DFT results

DFT-LDA predicts that In2GaAlSb4 (Cm) (remark: doubtful: the gap is so narrow that the bands may be crossed or inverted) has a computed band gap of 0.0 eV. r2SCAN meta-GGA predicts that Mo4Co2CuNi (Pmm2) (2/2 superlattice) has a computed band gap of 0.0 eV.